Calculated properties

Crystal & Space group & System & Theory & ΔE_sub [eV] \\
\hline
intermetallic RhPt3Al4 & R3 & Pd substituting for Pt, substituted fraction x = 1/12 & MACE-MPA-0 (machine-learned potential) & 0.3 \\